With transition-state theory on r²SCAN+rVV10, we obtain for the reaction O-[C3H9Si]* + MoO2Br2 → O-MoO2Br* + [C3H9Si]Br at a full inhibitor layer of (dimethylamino)trimethylsilane (bound by SiMe3(NMe2) + H* → SiC3H9* + C2H7N; 2.8 per nm²), less one molecule per cell, on a-SiO$_{2}$ (4.1 OH/nm²) (1.45 nm² surface unit cell, gas-phase pressure of 10 Pa) (remark: not checked against measurements; one patch of a glass that a learned potential made; the slab has a lower form; with estimated vibrations) a base-10 logarithm of the Arrhenius A factor for reaction from the adsorbed precursor state in s⁻¹ at 400 °C of 12.7 and a log10 of the rate constant from the adsorbed state in s⁻¹ at 400 °C of 1.3.

Calculations on the reaction [C5H7O2]* + Mo(cht)(CO)3 → [C5H7O2]Mo(cht)(CO)2* + CO (Mo(cht)(CO)3 = tricarbonyl(cycloheptatriene)molybdenum) at a full inhibitor layer of acetylacetone (enol) (bound by Hacac + OH* → C5H7O2* + H2O; 3.6 per nm²), less one molecule per cell, on a-Al$_{2}$O$_{3}$ (7.2 OH/nm²) (1.11 nm² surface unit cell, gas-phase pressure of 10 Pa) with transition-state theory on r²SCAN+rVV10 (remark: not checked against measurements; a lower path may exist; from a constrained structure, not a true saddle; one patch of a glass that a learned potential made; the slab has a lower form; the top may be a constrained point on the way into the layer; with estimated vibrations) yield a base-10 logarithm of the Arrhenius A factor for reaction from the adsorbed precursor state in s⁻¹ at 250 °C of 11.8 and a log10 of the rate constant from the adsorbed state in s⁻¹ at 250 °C of -14.6.

With transition-state theory on r²SCAN+rVV10, we obtain for the reaction [C2F3O2]* + MoCl5 → Cl* + [C2F3O2]MoCl4* at a full inhibitor layer of CF3COOH (bound by CF3COOH → C2O2F3* + ½ H2; 5.6 per nm²) on bare TiN(100) (1.78 nm² cell, gas at 10 Pa) (remark: not checked against measurements; from a constrained structure, not a true saddle; with estimated vibrations) a base-10 logarithm of the Arrhenius A factor for reaction from the adsorbed precursor state in s⁻¹ at 400 °C of 10.8 and a log10 of the rate constant from the adsorbed state in s⁻¹ at 400 °C of -16.6.

With transition-state theory on r²SCAN+rVV10, we obtain for the reaction O-H* + HfCp(NMe2)3 → O-Hf(NMe2)3* + CpH (HfCp(NMe2)3 = (cyclopentadienyl)tris(dimethylamido)hafnium) on monoclinic ZrO$_{2}$(-111), hydroxylated (4.5 bridging OH per nm²) (1.33 nm² surface unit cell, gas-phase pressure of 10 Pa) (remark: this method missed its lab check on sticking probabilities; a lower, reacted state exists; includes a rearrangement of the surface; other bonds change too; with estimated vibrations) a base-10 logarithm of the Arrhenius A factor for reaction from the adsorbed precursor state in s⁻¹ at 250 °C of 13.1 and a log10 of the rate constant from the adsorbed state in s⁻¹ at 250 °C of 7.7.

With transition-state theory on r²SCAN+rVV10, we obtain for the reaction Ru(acac)2(CO)2 → Ru(acac)(CO)2* + acac* (Ru(acac)2(CO)2 = bis(acetylacetonato)dicarbonylruthenium) on native copper oxide modeled as Cu$_{2}$O(100) with 5.6 bridging OH nm⁻² (1.43 nm² surface unit cell, gas-phase pressure of 10 Pa) (remark: this method missed its lab check on sticking probabilities; a lower path may exist; with estimated vibrations) a base-10 logarithm of the Arrhenius A factor for reaction from the adsorbed precursor state in s⁻¹ at 250 °C of 11.9 and a log10 of the rate constant from the adsorbed state in s⁻¹ at 250 °C of 0.6.

With transition-state theory on r²SCAN+rVV10, we obtain for the reaction [C6H13S]* + Ru(EtCp)2 → EtCp* + [C6H13S]Ru(EtCp) (Ru(EtCp)2 = bis(ethylcyclopentadienyl)ruthenium) at a full inhibitor layer of hexanethiol (bound by HexSH → C6H13S* + ½ H2; 5.7 per nm²), less one molecule per cell, on bare Ru(0001) (1.57 nm² cell, gas at 10 Pa) (remark: not checked against measurements; an inhibitor lifts off the surface, over an unknown barrier; from a constrained structure, not a true saddle; includes a rearrangement of the surface; the top may be a constrained point on the way into the layer; with estimated vibrations) a base-10 logarithm of the Arrhenius A factor for reaction from the adsorbed precursor state in s⁻¹ at 250 °C of 12.8 and a log10 of the rate constant from the adsorbed state in s⁻¹ at 250 °C of -18.6.

With transition-state theory on r²SCAN+rVV10, we obtain for the reaction RuO4 → RuO4* (in which the surface's Si-N bond parts) at a full inhibitor layer of trichloro(propyl)silane (bound by Si(nPr)Cl3 + H* → SiC3H7Cl2* + HCl; 2.6 per nm²), less one molecule per cell, on NH$_{2}$/NH-terminated amorphous Si$_{3}$N$_{4}$ (4.3 NH$_{2}$/nm², 4.3 NH/nm²) (1.16 nm² surface unit cell, gas-phase pressure of 10 Pa) (remark: not checked against measurements; a structure isn't fully relaxed; from a constrained structure, not a true saddle; its edge-sharing tetrahedra may be unusually reactive; its electronic state is in doubt; one patch of a glass that a learned potential made; the slab has a lower form; with estimated vibrations) a base-10 logarithm of the Arrhenius A factor for reaction from the adsorbed precursor state in s⁻¹ at 250 °C of 12.3 and a log10 of the rate constant from the adsorbed state in s⁻¹ at 250 °C of -22.3.

With transition-state theory on r²SCAN+rVV10, we obtain for the reaction SiH2(NEt2)2 → SiH(NEt2)2* + H* (SiH2(NEt2)2 = bis(diethylamino)silane) at a full inhibitor layer of aniline (bound by aniline → C6H6N* + ½ H2; 2.6 per nm²) on Mo (110), bare (1.54 nm² surface unit cell, gas-phase pressure of 10 Pa) (remark: not checked against measurements; with estimated vibrations) a base-10 logarithm of the Arrhenius A factor for reaction from the adsorbed precursor state in s⁻¹ at 250 °C of 11.7 and a log10 of the rate constant from the adsorbed state in s⁻¹ at 250 °C of -4.7.

Calculations on the reaction Mo(NtBu)2(NMe2)2 → Mo(NtBu)(NMe2)2* + NtBu* (Mo(NtBu)2(NMe2)2 = bis(tert-butylimido)bis(dimethylamido)molybdenum) at a full inhibitor layer of acetic acid (bound by AcOH → C2H3O2* + ½ H2; 7.4 per nm²) on W (110), bare (1.48 nm² surface unit cell, gas-phase pressure of 10 Pa) with transition-state theory on r²SCAN+rVV10 (remark: not checked against measurements; a surface atom is drawn up, over an unknown barrier; from a constrained structure, not a true saddle; with estimated vibrations) yield a base-10 logarithm of the Arrhenius A factor for reaction from the adsorbed precursor state in s⁻¹ at 250 °C of 9.2 and a log10 of the rate constant from the adsorbed state in s⁻¹ at 250 °C of -72.9.

Calculations on the reaction [C6H6N]* + Ru(EtCp)2 → EtCp* + [C6H6N]Ru(EtCp) (Ru(EtCp)2 = bis(ethylcyclopentadienyl)ruthenium) at a full inhibitor layer of aniline (bound by aniline + OH* → C6H6N* + H2O; 3.6 per nm²), less one molecule per cell, on wurtzite-type CoO(0001) surface with a bridging OH coverage of 5.7 nm⁻² (model of the native oxide of Co) (1.40 nm² surface unit cell, gas-phase pressure of 10 Pa) with transition-state theory on r²SCAN+rVV10 (remark: not checked against measurements; from a constrained structure, not a true saddle; with estimated vibrations) yield a base-10 logarithm of the Arrhenius A factor for reaction from the adsorbed precursor state in s⁻¹ at 250 °C of 12.4 and a log10 of the rate constant from the adsorbed state in s⁻¹ at 250 °C of -18.0.

Calculations on the reaction phenol → C6H5O* + H* (by C-H scission) on Cu (111), bare (0.88 nm² surface unit cell, gas-phase pressure of 10 Pa) with transition-state theory on r²SCAN+rVV10 (remark: this method missed its lab check on sticking probabilities; with estimated vibrations) yield a base-10 logarithm of the Arrhenius A factor for reaction from the adsorbed precursor state in s⁻¹ at 250 °C of 12.1 and a log10 of the rate constant from the adsorbed state in s⁻¹ at 250 °C of -0.3.

Calculations on the reaction O-[C6H11]* + MoO2Cl2 → O-MoOCl2(O[C6H11])* at a full inhibitor layer of 3-hexyne (bound by hexyne + H* → C6H11*; 2.5 per nm²) on a-HfO$_{2}$ (6.7 OH/nm²) (1.19 nm² surface unit cell, gas-phase pressure of 10 Pa) with transition-state theory on r²SCAN+rVV10 (remark: not checked against measurements; from a constrained structure, not a true saddle; one patch of a glass that a learned potential made; with estimated vibrations) yield a base-10 logarithm of the Arrhenius A factor for reaction from the adsorbed precursor state in s⁻¹ at 400 °C of 11.8 and a log10 of the rate constant from the adsorbed state in s⁻¹ at 400 °C of 2.4.

Calculations on the reaction Hf(NMe2)4 → Hf(NMe2)3* + NMe2* (Hf(NMe2)4 = tetrakis(dimethylamido)hafnium) at a full inhibitor layer of acetic acid (bound by AcOH + OH* → C2H3O2* + H2O; 4.1 per nm²), less one molecule per cell, on amorphous MoO3 with 4.1 OH per nm² (a model of molybdenum's native oxide) (1.46 nm² cell, gas at 10 Pa) with transition-state theory on r²SCAN+rVV10 (remark: not checked against measurements; from a constrained structure, not a true saddle; its electronic state is in doubt; one patch of a glass that a learned potential made; the reference layer relaxed to a lower form; with estimated vibrations) yield a base-10 logarithm of the Arrhenius A factor for reaction from the adsorbed precursor state in s⁻¹ at 250 °C of 11.2 and a log10 of the rate constant from the adsorbed state in s⁻¹ at 250 °C of 5.8.

Calculations on the reaction Ru(EtCp)(dmpd) → Ru(EtCp)* + dmpd* (Ru(EtCp)(dmpd) = (2,4-dimethylpentadienyl)(ethylcyclopentadienyl)ruthenium) on a-Ta$_{2}$O$_{5}$ (4.7 OH/nm²) (1.27 nm² surface unit cell, gas-phase pressure of 10 Pa) with transition-state theory on r²SCAN+rVV10 (remark: this method missed its lab check on sticking probabilities; a lower path may exist; one patch of a glass that a learned potential made; the slab has a lower form; with estimated vibrations) yield a base-10 logarithm of the Arrhenius A factor for reaction from the adsorbed precursor state in s⁻¹ at 250 °C of 14.0 and a log10 of the rate constant from the adsorbed state in s⁻¹ at 250 °C of -13.4.

With transition-state theory on r²SCAN+rVV10, we obtain for the reaction EtOH → OEt* + H* (by O-H scission; EtOH = ethanol) on bare Pt(111) (1.07 nm² cell, gas at 10 Pa) (remark: this method missed its lab check on sticking probabilities; its electronic state is in doubt; with estimated vibrations) a base-10 logarithm of the Arrhenius A factor for reaction from the adsorbed precursor state in s⁻¹ at 250 °C of 12.2 and a log10 of the rate constant from the adsorbed state in s⁻¹ at 250 °C of 5.7.

With transition-state theory on r²SCAN+rVV10, we obtain for the reaction Ge-H* + PH3 → Ge-PH2* + H2 on H-capped germanium (100)-(2×1) surface, one H on each atom of the dimers (1.28 nm² surface unit cell, gas-phase pressure of 10 Pa) (remark: this method missed its lab check on sticking probabilities; with estimated vibrations) a base-10 logarithm of the Arrhenius A factor for reaction from the adsorbed precursor state in s⁻¹ at 250 °C of 11.6 and a log10 of the rate constant from the adsorbed state in s⁻¹ at 250 °C of -7.6.